Calculated properties

Within r2SCAN+rVV10, a surface F atom (bonded to Al; accepting an H bond from N; 0.1 Å below the adsorbate-free surface's top heavy atom; F-Al 1.67 Å; one of 3 alike) beside intact adsorbed NH3 on AlN(0001) with 0.75 F per top-layer Al atom (adsorbed at an areal density of 1.00/nm²) (remark: the slab has an unscreened polarization field; a bond of the surface opens) is found to have an accepted H-bond length (H···acceptor, N donor) of 1.94 Å.